Calculations on Sn$_{4}$Sb$_{3}$Se (space group Cmmm) with r2SCAN+rVV10 yield a C$_{44}$ of 17.4 GPa, a C$_{55}$ of 51.0 GPa and a C$_{66}$ of 17.6 GPa.
Calculations on Cu2SiSe4 (space group I-42m) with DFT (r2SCAN) yield a rigidity modulus of 12.9 GPa, a modulus of elasticity in tension of 34.9 GPa, a Poisson coefficient of 0.36, a calculated density of 5.06 g/cm^3, a bulk modulus of 38.0 GPa and a universal elastic anisotropy index of 1.9.